When InSe(0001) (P-6m2) on a C(110) (Fd-3m) substrate is calculated with r2SCAN+rVV10, the minimum interfacial distance is 3.17 angstrom.
We ran r2SCAN+rVV10 on Nb2C(100) (Pnma) on an AgAlTe2(101) (I-42d) substrate and found that its minimum interfacial distance is 2.05 angstrom and its interface dipole is -1.29 eV.